Simulation summary

r²SCAN run on InGaZnO4 (amorphous, low density, 5.53 g/cm³), Ga atom (bonded to 4 O; 3.79 Å from the defect) at an O vacancy (charge 0; the missing O was bonded to 1 Ga and 3 Zn; nearest metals Zn at 1.7 Å, Ga at 1.8 Å, Zn at 2.2 Å, Zn at 3.3 Å and Zn at 3.5 Å) (remark: not checked against measurements; a learned potential made the glass; with the core hole its sign may differ) finished: initial-state Ga 1s core-level binding energy shift relative to the Ga average in the defect-free film = -0.06 eV, defect-induced initial-state shift in the Ga 1s binding energy of the same atom = -0.06 eV